First-principles data

Calculations on an In atom (bonded to 5 O; 3.03 Å from the defect) at an O vacancy holding two H (charge +2; as one H on metal and a hydroxyl; the missing O was bonded to 1 In and 2 Ga; nearest metals Ga at 1.9 Å, In at 2.2 Å, Ga at 2.5 Å, Ga at 2.8 Å and Ga at 3.6 Å) in amorphous In-Ga mixed oxide with a molar In-to-Ga ratio of 1:2 with LAK on r²SCAN geometries (remark: such values missed their lab check, which had only other elements; a learned potential made the glass) yield a ¹¹⁵In NQCC (C_Q) of 299 MHz. With harmonic transition-state theory on r²SCAN+rVV10//rev-vdW-DF2, we obtain for the reaction CH3CH2OH* → CH2CH2OH* + H* on Mo(110) precovered with 3.6 PF3 per nm² (1.12 nm² cell) (remark: the same calculation in rev-vdW-DF2 missed its lab check on clean surfaces' barriers) a log10 of the forward rate constant in s⁻¹ at 200 °C of 7.9, a log10 of the forward rate constant in s⁻¹ at 300 °C of 8.7, a log10 of the forward rate constant in s⁻¹ at 400 °C of 9.2 and a base-10 logarithm of the per-site reverse rate constant in s⁻¹ at 300 °C and unit coverages of 2.2. With LAK on r²SCAN geometries, we obtain for an O atom (neighbours Ga at 1.84 Å (which has 4 O), Ga at 1.88 Å (3 O), In at 2.17 Å (6 O); 2.49 Å from the defect) at an O vacancy (charge 0; the missing O was bonded to 1 In and 2 Ga; nearest metals Ga at 1.5 Å, In at 1.6 Å, Ga at 2.6 Å, Ga at 3.3 Å and In at 3.4 Å) in amorphous In-Ga oxide (In:Ga = 1:1) (remark: such values missed their lab check; a learned potential made the glass) a ¹⁷O quadrupole coupling C_Q (eQV_zz/h) of 5.72 MHz and a η (EFG) of 0.12. With r²SCAN+rVV10//rev-vdW-DF2, we obtain for Cu(Me-amd) adsorbed on Al-terminated θ-CuAl2(001) precovered with 2.7 CH3CH(CH2)CH3 per nm² (1.46 nm² cell, Me-amd: N,N'-dimethylacetamidinate) (remark: the same calculation in rev-vdW-DF2 missed its lab check on clean surfaces; the surface itself rearranges; the search may have missed a lower arrangement of the layer) an adsorption energy (negative values indicate binding) of -5.05 eV. Calculations on B_i in the interfacial region of Si4O5N2 on Si(001) (0.5 Å into the amorphous Si4O5N2 from interface 2, bonded to 1 O + 2 Si at charge +1, bonded to 1 N + 1 O + 1 Si at charge -1, Fermi level at the VBM of Si, against α-rhombohedral B) with r²SCAN (remark: one site in one model; includes a wider rearrangement of the stack; not checked against measurements) yield a ΔEf, charge state -1 of 3.28 eV. With r²SCAN, we obtain for Sb on Y's site in cubic Y2O3 in Ia-3 (on the Y site with 6 O neighbours at a mean 2.28 Å, net spin 0 μB at charge -2 and 1 μB at charge -3) (remark: it has rearranged away from the named sites; one charge is never the lowest (negative U); one vibration describes it poorly; one charge would lose its carrier to a band; such barriers missed their lab check, and real ones can be far lower) a classical thermal barrier for electron capture from the 1D configuration-coordinate model, starting charge state -2 of 0.58 eV. Calculations on a Mo atom (in MoO2; bonded to 2 O, and to 2 Ge of the surface) of the adsorbed product of the step MoO2Cl* → MoO2* + Cl* (earlier: MoO2Cl2 dissociates at its bond to Cl) on bare Ge(100), with buckled dimers (p(2×2)) (coverage 0.78 per nm²) with PBEsol ΔSCF on r²SCAN+rVV10 geometries (remark: not checked against measurements; the product may have lower forms; less sure, as electrons probably drifted into a level that the hole pulls down; less sure for a transition metal in a compound) yield a Mo 3d5/2 BE shift relative to gas-phase MoO2Cl2 (Mo bonded to 2 O and 2 Cl) of -5.74 eV. Calculations on the reaction GaCl3(g) → GaCl2* + Cl* (dissociative adsorption; GaCl2 goes to the As atom and Cl to the Al atom) at two bonded surface atoms (bare Al and bare As) on clean AlAs(110) (1.36 nm² cell) with transition-state theory on r²SCAN+rVV10 (remark: this method missed its lab check on barriers; the saddle may be that of another motion) yield a base-10 logarithm of the forward reaction rate constant (s⁻¹) from the adsorbed complex at 400 °C of 7.5, a base-10 logarithm of the forward reaction rate constant (s⁻¹) from the adsorbed complex at 550 °C of 8.5 and a base-10 logarithm of the forward reaction rate constant (s⁻¹) from the adsorbed complex at 700 °C of 9.2. Calculations on a lone chromium (Cr) atom on free-standing pristine monolayer h-BN, lattice stretched 2% in both in-plane directions (at the transition state for passing through) with r²SCAN+rVV10 yield an absolute out-of-plane displacement from the sheet mid-plane of 0.34 Å, a Cr Bader charge of 1.30 e, an atomic moment of chromium by Hirshfeld analysis of 3.10 Bohr magnetons, a total spin moment M_tot of 4 Bohr magnetons, a minimum Cr–N distance of 1.82 Å and a minimum Cr–B distance of 2.14 Å. With rev-vdW-DF2//r²SCAN+rVV10, we obtain for the ligand transfer O* + PCl3 → O-PCl2* + Cl*, which hands Cl to a top Zr atom (originally bonded to 6 O) on ZrO2(-111) (monoclinic phase, bare surface) (1.33 nm² cell) (remark: not checked against measurements) an initial-state adsorption energy E_ads (negative values indicate binding) of -0.86 eV. Calculations on the reaction Co(iPr-amd)2(g) → Co(s) + 2 CH3CN(g) + 5 C2H4(g) + 2 HCN(g) + 3 H2(g) (iPr-amd: N,N'-diisopropylacetamidinate) with optB88-vdW//rev-vdW-DF2 (remark: this method missed its lab check, putting depositions too far uphill) yield a ΔE_rxn (electronic) of 9.48 eV, a free energy change of the reaction at 200 °C, 1 bar of each gas of -0.12 eV, a free energy change of the reaction at 300 °C, 1 bar of each gas of -1.82 eV and a free energy change of the reaction at 400 °C, 1 bar of each gas of -3.52 eV. With PBEsol, we obtain for polar orthorhombic (Pca21) HfO2 with La on 6.25% of the cation sites and compensating vacancies on 1.56% of the O sites ((111) film at +2% biaxial strain, one quasi-random Hf30La2O63 cell, uniform polarization reversal with oxygen crossing the cation planes, through Pbcm) (remark: not checked against measurements) a polarization reversal barrier of 159.8 meV per formula unit, a reaction energy of polarization switching, E_final − E_initial, without dopant rearrangement of -0.3 meV per formula unit and a c-axis spontaneous polarization, half the polarization change on switching of 70.0 μC/cm2. With rev-vdW-DF2, we obtain for the band of the O-H stretch of hydrogen-bonded OH bonded to two Al (the higher in wavenumber of 2 such; one mode per cell) at the reacting site before the step O-SiMe3* + Al2Me6 → O-Al2Me5* + SiMe4 (earlier: SiMe3(NMe2) binds at O-H and loses NMe2 as HNMe2) on (0001)-oriented α-Al2O3 with a hydroxylated surface (15.3 bridging OH sites/nm²) (1.4 nm² cell) (remark: such values missed their lab check in r2SCAN+rVV10) a ν̃_harm of 3725 1/cm. Calculations on the product complex of the gas-phase ligand exchange Mo(C2H5)Cl3 + Zn(C2H5)2 → Mo(C2H5)2Cl2 + Zn(C2H5)Cl (triplet) with ωB97X-D3(BJ) yield a Mayer bond order of the extra chlorine–zinc bond connecting the two reactant fragments of 0.48, a Hirshfeld partial charge summed over the first reactant's atoms of -0.22 e and an excess of spin-up over spin-down electrons on the first reactant's atoms of 1.95. With rev-vdW-DF2, we obtain for the reaction Si3H8* → SiH3SiHSiH3* + H* on Si-terminated tetragonal MoSi2(112) precovered with 3.6 (Cp) per nm² (1.65 nm² cell) (remark: the barrier may be too high, as the path starts above the reactants' lowest state; the layer rearranges into a higher form than its reference, and a lower one may exist; the search may have missed a lower arrangement of the layer) a transition-state Si–H bond length for the bond being broken of 1.79 Å, a ν_imag of the transition state (magnitude, slab frozen) of 501 1/cm, a net QTAIM charge on the adsorbate in the transition state of -0.25 e and a ZPE correction to the forward barrier of -0.10 eV. With PBEsol on HSE06 geometries, we obtain for Sr substituting for Hf adjacent to Ta substituting for Hf in m-hafnium dioxide (charge 0, spin 1/2, about C1 symmetry, nucleus: Ta with 7 O at 1.86 to 2.23 Å, part of the defect, 3.87 Å from the atom with the most spin) (remark: transition-metal guests' couplings missed their lab check; the PAW potential made test molecules' isotropic parts too large; the isotropic part lacks core polarization) an isotropic part a_iso of the ¹⁸¹Ta hyperfine tensor of -0.65 MHz. Calculations on substitutional C adjacent to substitutional Te in elemental silicon-I (charge +1, spin 1/2, about C3v symmetry, nucleus: Si with 1 C at 1.92 Å and 3 Si at 2.36 to 2.41 Å, 1.92 Å from the atom with the most spin, mean of 3 alike) with HSE06 (remark: sensitive to the k-mesh; rough, as it's sensitive to the k-mesh; the isotropic part lacks core polarization) yield an isotropic HFCC of ²⁹Si of 24.9 MHz and an anisotropic ²⁹Si hyperfine constant b (A∥ = a + 2b) of 0.65 MHz. With r²SCAN+rVV10, we obtain for the reaction Hf-O + HBr → Hf-Br + H-O of one molecule with one Hf-O bond in a-Hf2Si2O5N2 (at one 2.02 Å bond picked for a low transition state, with the attacked Hf bonded to 3 O and 2 N, and the leaving O to 1 Si and 1 Hf at an angle of 104° to the bond, in the product) (remark: a learned potential made the glass; the attacked bond doesn't fully break) a distance between the attacked Hf and the leaving O of 2.21 Å, a Hf–Br distance (attacked atom to the molecule's Br) of 2.80 Å, a d(Br_molecule–H_transferred) of 2.19 Å and an O(leaving)–H(transferred) distance of 0.99 Å. With PBEsol on HSE06 geometries, we obtain for Li on Mg's site next to N on O's site in MgO in Fm-3m (charge +1, spin 1/2, about C1 symmetry) (remark: this charge is never the stable one) a spin population summed over all Li atoms of 0.00 electrons, a spin population summed over all Mg atoms of 0.06 electrons, a spin population summed over all N atoms of 0.65 electrons and a spin population summed over all O atoms of 0.29 electrons. With r²SCAN+rVV10, we obtain for a short-circuited SrRuO3/PbTiO3/SrRuO3 (001) capacitor with a tetragonal P4mm film and SrO-terminated electrodes (17 cation planes thick, ending in TiO2, cubic perovskite SrRuO3 strained to fit the film, abrupt single-domain model, with Nb in place of all the outermost cations at its top interface, polarized away from the top interface, reached by spontaneous reversal from the opposite polarity) (remark: not checked against measurements) a through-thickness strain in the middle of the film relative to bulk strained to the same in-plane lattice of -1.2 % and a bulk value of the average out-of-plane cation–anion polar shift of 0.41 Å. With HSE06-D3(BJ) on r²SCAN+rVV10 geometries, we obtain for one N atom on freestanding h-BN monolayer with a 6-atom vacancy cluster (one hexagon) (where it lands) a net spin magnetic moment μs of 1 Bohr magnetons and a computed electronic bandgap at the Gamma point (periodic sheet, 66 atoms) of 2.39 eV. With r²SCAN, we obtain for an O atom (bonded to 2 Ga; to 3 Ga without the defect; 2.70 Å from the defect) at an O vacancy (charge 0; the missing O was bonded to 3 Ga; nearest metals Ga at 1.5 Å, Ga at 1.8 Å, Ga at 2.4 Å, Zn at 3.2 Å and Ga at 3.5 Å) in amorphous Ga-Zn mixed oxide with a molar Ga-to-Zn ratio of 5:1 (remark: not checked against measurements; a learned potential made the glass; with the core hole its sign may differ) an O 1s binding energy shift in the initial-state approximation, relative to the O mean in the pristine film of -0.49 eV and an O 1s BE shift (initial state only, same atom, defective minus pristine) of -0.14 eV. With r²SCAN+rVV10, we obtain for the band of the bend of NH bonded to three Ga (2 modes per cell) at the reacting site after the step N-H* + SiMe3(NMe2) → N-SiMe3* + HNMe2 on GaN(10-10), with one NH2 on each top Ga and one H on each top N (1.0 nm² cell) (remark: not checked against measurements; the product may have lower forms) an integrated IR absorption intensity per cell, polarised along the surface normal of 5.1 km/mol. Calculations on a Co interstitial defect in ferroelectric lithium metatantalate in R3c, rhombohedral with r²SCAN (remark: this charge state isn't settled) yield a net atomic charge of Co from Bader analysis, defect charge state +6 of 1.74 e and a net atomic charge of Co from Bader analysis, defect charge state +5 of 1.71 e.